First-principles data

CdBe3S3Se (space group Pmm2), +3% uniaxial strain along [100]
functional: LDA
energy relative to the unstrained cell: 5.434 meV/atom
uniaxial stress, positive in tension: 3.427 GPa

AuAgIr2Lu4C2 (space group I4/mmm), shear strain of +1.12% between the [100] and [001] directions
functional: r²SCAN+SOC
density of states within about 0.2 eV of the Fermi level: 0.247 states/eV per atom

BiSb3STe5 (space group Pm)
functional: r²SCAN+D3(BJ)
electron effective mass: 0.11 m_e

Ga4AlBAs6 (space group P3m1)
functional: GFN1-xTB (tight binding)
shear modulus (Hill average): 30.79 GPa
Young's modulus (Hill average): 80.23 GPa
elastic constant C11: 110.0 GPa
elastic constant C12: 51.10 GPa
elastic constant C13: 38.78 GPa
elastic constant C33: 133.4 GPa

Y3Se2SF3 (space group R32)
functional: PBEsol
volume: 17.3 Å³/atom

CaIn2PbBr6 (calcium indium lead bromide) (space group R3), +3% strain applied along the [0001] axis
functional: PBEsol
lowest optical phonon at the zone centre (negative if imaginary): 33.27 cm⁻¹
mean electronic relative permittivity: 4.438
long-wavelength refractive index (mean over directions): 2.107
birefringence (extraordinary less ordinary index): -0.026

Sr2Zn2In2GaPb3 (space group C2)
functional: rev-vdW-DF2
calculated band gap: 0.00 eV

SrCaAuP (strontium calcium gold phosphide) (space group F-43m)
functional: PBEsol
formation energy: -0.89 eV/atom